According to DFT-HSE06, the (Y_Al + V_N) complex in 2H-aluminum nitride (charge -2, spin 1/2, about Cs symmetry, nucleus: N with 4 Al at 1.86 to 1.94 Å, 4.19 Å from the atom with the most spin, mean of 2 alike) has an a_iso(¹⁴N) of 4.92 MHz, a ¹⁴N anisotropic hyperfine constant b (A∥ = a + 2b) of 0.69 MHz, a quadrupolar coupling constant C_Q for nitrogen-14 of -0.30 MHz, an asymmetry of the EFG tensor of 0.25, a local spin population from Voronoi analysis of 0.013 electrons and a s-projected spin magnetization within the atom's PAW sphere of 0.002 electrons.
According to rev-vdW-DF2, the CH2C(O)CHCHCHCH* + O* → CH2C(O)CHCHCHC* + OH* step on the (111) surface of Pt (remark: this method missed its lab check) has an E_TS − E_IS, with the reactants adsorbed separately as the initial state of 1.46 eV.